Calculated properties

| formula | theory | new Al–Cl bond length in the first product [Å] | Mayer bond order of the first product's new aluminum–chlorine bond | Al Hirshfeld charge (first product) [e] | newly formed Si–C bond distance in product 2 [Å] | Mayer bond order of the second product's new silicon–carbon bond | net charge on Si in the second product from Hirshfeld population analysis [e] |
|---|---|---|---|---|---|---|---|
| the gas-phase ligand exchange Al(CH3CH(CH3)O)(CH3)2 + SiCl(CH3)3 → Al(CH3CH(CH3)O)(CH3)Cl + Si(CH3)4 | ωB97X-D3(BJ) | 2.11 | 1.14 | 0.60 | 1.88 | 1.12 | 0.39 |